Calculated properties

crystal & case & functional & remark & activation barrier from the adsorbed state [eV] & E$_{TS}$ − E(separated reactants) [eV] & E$_b$,rev referenced to the adsorbed products [eV] & effective energy barrier including the desorption step (largest climb from any state to any later state) [eV] \\
\hline
α-cristobalite SiO$_2$(101) terminated by 4.9 non-geminal single silanol groups per nm² & reaction OH* + aniline → NHPh* + H2O (surface group's replacement), A = 1.63 nm² per surface cell & HSE06-D3(BJ)//r2SCAN+rVV10 & not checked against measurements & 1.77 & 0.89 & 1.08 & 1.79 \\